Computed values

ZrSnTe4 (space group Imma), (110) surface, 8.4 Å film by r²SCAN+SOC -> ionization energy 5.47 eV
InPS$_{2}$Se$_{2}$ (space group C2), (100) slab, slab thickness = 11.8 Å by hybrid DFT (HSE06) -> ionization energy 6.56 eV
ClNiO$_{3}$Sr$_{2}$, slab cut parallel to the (100) plane, with a thickness of about 8 Å by DFT (r2SCAN) -> ionization energy 4.96 eV
AlHSiSr, slab cut parallel to the (11-20) plane, thickness ≈ 8 Å, Cl substituted for the outermost H by rev-vdW-DF2 -> ionization energy 4.62 eV
Se$_{4}$Sn$_{3}$ (space group C2/m), (110) slab, slab thickness = 7.6 Å by DFT (r2SCAN) -> ionization energy 5.23 eV
CsAuC2 (space group P4/mmm), (110) surface, 10.0 Å film by optB88-vdW -> ionization energy 4.66 eV
Ge$_{4}$SSe$_{2}$Te (space group Pm), 2D sheet, 3 layers thick by hybrid DFT (HSE06) (remark: doubtful) -> ionization energy 4.72 eV
InSbSe, 2D sheet by DFT (LDA) (remark: doubtful) -> ionization energy 5.38 eV
Ba$_{2}$MgO$_{6}$S (space group Fm-3m), (110) slab, slab thickness = 8.2 Å by optB88-vdW -> ionization energy 4.77 eV
CdPb$_{2}$S$_{5}$Sn$_{2}$ (space group R-3m), (11-20) slab, slab thickness = 8.1 Å by HSE03 -> ionization energy 4.88 eV
CdHgZn3Te5 (space group R3m), (11-20) surface, 8.8 Å film by r²SCAN+D4 -> ionization energy 5.41 eV
GaInSe$_{3}$ (space group Cmc2$_{1}$), 2D sheet, 2 layers thick by HSE06+D3(BJ) -> ionization energy 6.72 eV
LaBiO2Te (space group I4mm), (100) surface, 8.1 Å film by HSE03 -> ionization energy 4.11 eV
NaO2Br (space group P21/c), (010) surface, 11.3 Å film by hybrid DFT (HSE06) -> ionization energy 5.46 eV
PtSSe (space group R-3m), 2D sheet, 1L nanosheet by r²SCAN+D3(BJ) (remark: doubtful) -> ionization energy 5.90 eV
Bi$_{3}$S$_{6}$Sc (space group P2$_{1}$/m), (001) slab, slab thickness = 11.0 Å by optPBE-vdW -> ionization energy 4.86 eV
KPZn (space group P6$_{3}$/mmc), (11-20) slab, slab thickness = 4.0 Å by HISS -> ionization energy 3.38 eV
SrTe (strontium telluride) (space group P6$_{3}$/mmc), (10-10) slab, slab thickness = 11.9 Å by sX-LDA -> ionization energy 5.62 eV
SrInAlTe4, (100) film, about 12 Å thick (on the ordered crystal's own axes) by DFT (LDA) -> ionization energy 5.64 eV
MgMoN$_{2}$ (space group P6$_{3}$/mmc), (11-20) slab, slab thickness = 7.2 Å by DFT (r2SCAN) -> ionization energy 3.65 eV
4H-silver(I) iodide (space group P6$_{3}$mc), 2D sheet, 4 layers thick by r²SCAN+D3(BJ) -> ionization energy 5.94 eV
LaBS3 (space group P21/m), (100) surface, 10.0 Å film by DFT (PBEsol) -> ionization energy 5.52 eV
BiK$_{2}$Na (space group P6$_{3}$/mmc), (10-10) slab, slab thickness = 4.9 Å by hybrid DFT (HSE06) -> ionization energy 2.00 eV
Ba$_{2}$CdO$_{6}$Te (space group Fm-3m), (110) slab, slab thickness = 5.9 Å by r²SCAN+D3(BJ)-ATM -> ionization energy 5.78 eV